Simulation summary

HSE06+D3 gives PdPtGe2S8 [C2/m] a mean distance from Pd to its 6 nearest neighbours of 2.364 Å and a mean distance from Pt to its 6 nearest neighbours of 2.359 Å.

DFT (r2SCAN) predicts that BaPdO3 (barium palladium oxide) [C2/m] has a mean distance from Pd to its 6 nearest neighbours of 2.019 Å.

DFT (r2SCAN) gives intermetallic YbPd4Pt [Cmmm] a mean distance from Pd to its 6 nearest neighbours of 2.666 Å.